Computed values

formula	space group	system	method	result
L12 AuCu₃	Pm-3m	-	DFT-r2SCAN	ratio of the second-greatest to the greatest of the three principal plasma energies 1; share of sunlight that a flat surface absorbs 22 %; transmittance of daylight through a film 10 nm thick 39 %; plasmonic quality −ε1/ε2 at 633 nm 1.14; reflectance at 633 nm 70 %; contrast of the reflectance between polarisations at 633 nm 0 points
Ca2Pd2Sn	C2/c	(100) surface	DFT-r2SCAN	work function 3.01 eV
SnMgAg₂Te₄	I-4	-	DFT-HSE06	calculated least direct gap 1.09 eV
Be2Si6H11	P-1	-	DFT-r2SCAN	volume 16.5 Å³ per atom
HfZr2O	Pnna	-	DFT-r2SCAN	phonon-limited resistivity at 300 K 47.1 μΩ cm
SnIn₂ZnP₄	I-42m	-	PBEsol, with the gap widened to HSE06's	electronic permittivity with the gap widened to HSE06's 9.8; static permittivity with the gap widened to HSE06's 12.4
ordered Ba₀.₅Sr₁.₅ScGaO₅	P1	-	DFT-r2SCAN	formation energy -3.06 eV per atom
Ge₄Te₅	P-3m1	-	r2SCAN+D4	volume 27.4 Å³ per atom
MgCo₂O₄ (magnesium cobaltite)	P2/m	(111) facet, NM calculation	DFT-r2SCAN	ionization energy 4.61 eV
rock salt calcium telluride	-	-	r2SCANh	static dielectric constant 11.2
Y₂CaSr₆O₉(0001) surface	P-31m	-	r2SCAN+rVV10	surface energy 0.83 J/m²
V3NiB5	Cmcm	-	DFT-PBEsol	formation energy -0.74 eV per atom
KAl3SnP4	P3m1	-	DFT-HSE06	calculated least direct gap 1.07 eV
Ta2Nb4InSb	Pmmm	spin-orbit: if heavy	Eliashberg theory (on r2SCAN's linear response, with PBEsol's spin-orbit correction)	superconducting temperature by isotropic Eliashberg theory 15.8 K; superconducting temperature by anisotropic Eliashberg theory in r2SCAN, with any correction for spin-orbit coupling 16.6 K; electron-phonon coupling λ 1.53; logarithmic mean energy of the phonons that couple in r2SCAN, with any correction for spin-orbit coupling 11.8 meV; Sommerfeld coefficient γ in r2SCAN, with any correction for spin-orbit coupling 56.30 mJ/(mol K²); London penetration depth without defects in r2SCAN, with any correction for spin-orbit coupling 96 nm
1T-HfSe2	P-3m1	(0001) surface	r2SCAN+rVV10	ionization energy 5.87 eV
TlTi₃	Pm-3n	-	DFT-r2SCAN	largest atomic moment 0.57 μB; magnetisation 0.00 T; size of the spin polarisation at Fermi level 0.00 %; lead of parallel spins over the best other order -14 meV per magnetic atom